Simulation summary

Q: What does DFT (r2SCAN) give for YSi2N3 (space group P6322)?
A: The magnetic moment per atom is 0.00 μB/atom.

Task: estimate the r²SCAN+rVV10 result for monoclinic Mn₃CoP₃ (space group P2₁/m, #11).
Answer: magnetic moment per atom 0.44 μB/atom

Task: estimate the DFT (r2SCAN) result for monoclinic MgBe₂H₆ (space group C2/c, #15).
Answer: shear modulus 25 GPa and elastic modulus (E) 59 GPa

Task: estimate the DFT (r2SCAN) result for a (001)-oriented tetragonal Li₁₅Mn₄O(PO₄)₃P₄ surface (space group P-42m, #111).
Answer: E_vac − E_VBM 4.41 eV

Q: What does DFT (r2SCAN) give for monoclinic MgOs₂O₆ (space group C2/m, #12)?
A: The bulk elastic modulus is 167 GPa.

Q: What does AFQMC on the volume (with the RPA's size correction) give for monoclinic Ca₅ZnO₆ (space group C2/m, #12)?
A: The auxiliary-field QMC bulk modulus B is 128 GPa, the AFQMC atomic volume is 13.14 Å³/atom and the auxiliary-field quantum Monte Carlo correction to the volume is 0.5 %.

Q: What does r²SCAN+rVV10 give for tetragonal Mg₂SnS₄ (space group I-4, #82)?
A: The formation enthalpy is -1.10 eV per atom.

Task: estimate the r²SCAN+rVV10 result for triclinic ScVMoO₇ (space group P-1, #2).
Answer: calculated energy band gap 3.46 eV

Task: estimate the DFT (r2SCAN) result for Al4As2Se3 (space group Cc).
Answer: average volume per atom 24.3 Å³/atom

Q: What does r²SCAN+D4 give for BiGaSe2 (space group R-3m)?
A: The formation enthalpy is -0.34 eV per atom.

Q: What does r²SCAN+U give for MnO (space group P63/mmc)?
A: The formation enthalpy is -1.95 eV per atom.
Measurements on MnO (cubic, Fm-3m) find a formation enthalpy of -385 kJ/mol, or -2 eV/atom (298 K).

Q: What does DFT (r2SCAN) give for orthorhombic NaRh₂NbO₆ (space group P2₁2₁2₁, #19)?
A: The crystal density is 6.14 g/cm³, the energy relative to competing phases is 57 meV/atom and the atomisation energy per atom is 5.30 eV per atom.